{"formula": "Mo3AlCN", "sg": "P-3m1", "xc": "PET-OMAD-S (machine-learned potential)", "remark": "doubtful: it relaxed to a cell whose proportions differ from the given one's by over 8%", "lowest Γ-point phonon frequency excluding acoustic modes (imaginary reported as negative) [1/cm]": 55.73}
{"formula": "CaF₆LiSc", "sg": "P3, #143", "xc": "HSE06", "lowest Γ-point phonon frequency excluding acoustic modes (imaginary reported as negative) [1/cm]": 105.7}